DFT results

Task: estimate the r2SCAN result for SrRuO4 (I41/a).
Answer: maximum local moment m_max 0.80 μB, saturation magnetization 0.00 T and E(lowest non-FM order) − E(FM) -9 meV per magnetic atom